Compound, Space group, Case, Functional, Remark, Result
4H-SiC, -, "Mn_{Si}, 4H polytype, charge +1, spin 1, on the hexagonal site of Si, about C3v symmetry, nucleus: Mn with 4 C at 1.91 to 1.92 Å, part of the defect and with the most spin", r²SCAN on HSE06 geometries, not checked against measurements; may be spin-contaminated, quadrupole coupling eQVzz/h of ⁵⁵Mn 2.06 MHz
diamond cubic Si, Fd-3m, "Mn_{Si}, charge +1, spin 1, about Td symmetry, nucleus: Mn with 4 Si at 2.48 to 2.49 Å, part of the defect and with the most spin", PBEsol on HSE06 geometries, not checked against measurements; may be spin-contaminated, quadrupole coupling eQVzz/h of ⁵⁵Mn 0.00 MHz
wurtzite GaN, P63mc, "Mn_{Ga}, charge -1, spin 5/2, about C3v symmetry, nucleus: Mn with 4 N at 2.07 to 2.08 Å, part of the defect and with the most spin", r²SCAN on HSE06 geometries, not checked against measurements, quadrupole coupling eQVzz/h of ⁵⁵Mn 1.13 MHz
monoclinic Ga2O3, -, "Mn_{Ga}, charge 0, spin 2, on the Ga site with 6 O at a mean 2.00 Å, about C1 symmetry, nucleus: Mn with 6 O at 1.92 to 2.21 Å, part of the defect and with the most spin", HSE06, not checked against measurements, quadrupole coupling eQVzz/h of ⁵⁵Mn -60.3 MHz; field-gradient asymmetry η 0.21
wurtzite ZnO, -, "Mn_{Zn}, charge +1, spin 2, about Cs symmetry, nucleus: Mn with 4 O at 1.88 to 1.94 Å, part of the defect and with the most spin", r²SCAN on HSE06 geometries, not checked against measurements, quadrupole coupling eQVzz/h of ⁵⁵Mn -46.9 MHz
ZnGaInO4, P2/m, "Mn_{Ga}, Ga and Zn ordered in rows, charge +2, spin 1, about Cs symmetry, nucleus: Mn with 5 O at 1.67 to 2.09 Å, part of the defect and with the most spin", PBEsol on HSE06 geometries, not checked against measurements, quadrupole coupling eQVzz/h of ⁵⁵Mn -45.6 MHz